Simulation summary

Compound & Symmetry & System & Functional & Remark & Result & experimental value \\
\hline
ZrSnPt2S2Se6 & Pm & 2 + 2 superlattice & r2SCAN+D3(BJ) & - & hole eff. mass (directional harmonic avg.) 0.566 m₀ & - \\
AgAuGeO2 & C2/c & - & r2SCAN meta-GGA & doubtful & hole eff. mass (directional harmonic avg.) 0.471 m₀ & - \\
CsGdSSe & P2/m & superlattice, 1/1 stacking & r2SCAN meta-GGA & - & hole eff. mass (directional harmonic avg.) 0.469 m₀; largest single-site spin moment (m_max) 6.770 Bohr magnetons & - \\
GeLi2Lu2Pd2Si & P3m1 & superlattice, 3/3 stacking & r2SCAN meta-GGA & - & hole eff. mass (directional harmonic avg.) 0.212 m₀ & - \\
AgCuGa2Se2Te2 & C2 & - & r2SCAN meta-GGA & - & hole eff. mass (directional harmonic avg.) 0.184 m₀ & - \\
AlN2Sc & Pmc21 & - & DFT (PBEsol) & - & hole eff. mass (directional harmonic avg.) 0.452 m₀; median optical transition energy 6.396 eV & - \\
Cu2GaInO4 & R-3m & superlattice, 2/2 stacking & PBEsol+U & - & hole eff. mass (directional harmonic avg.) 2.511 m₀ & - \\
AsCdPSi & P-4 & superlattice, 2/2 stacking & LMBJ & - & hole eff. mass (directional harmonic avg.) 0.336 m₀ & - \\
Ba2MgSe4Sr & P2/m & - & DFT (PBEsol) & - & hole eff. mass (directional harmonic avg.) 0.383 m₀ & - \\
wurtzite gallium arsenide & - & - & HSE06 hybrid DFT & - & hole eff. mass (directional harmonic avg.) 0.157 m₀ & GaAs (F-43m): hole mass 0.51 m_e (300 K) \\
SrYO2Br & I4mm & - & r2SCAN meta-GGA & - & hole eff. mass (directional harmonic avg.) 2.395 m₀ & - \\
CdGeN2 (cadmium germanium nitride) & I-42d & - & TM & doubtful & hole eff. mass (directional harmonic avg.) 0.271 m₀ & - \\
Li2RbSeTeTl & P4mm & superlattice, 1/1 stacking & DFT (PBEsol) & doubtful & hole eff. mass (directional harmonic avg.) 0.550 m₀ & - \\
AgAuP2O4 & Pm & 1 + 1 superlattice & rev-vdW-DF2 & doubtful & hole eff. mass (directional harmonic avg.) 0.243 m₀ & - \\
AsGa2In2P2Sb & C2 & superlattice, 1/1 stacking & rSCAN & - & hole eff. mass (directional harmonic avg.) 0.114 m₀ & - \\
GaInSe3 & R3m & - & r2SCAN meta-GGA & - & hole eff. mass (directional harmonic avg.) 0.699 m₀ & - \\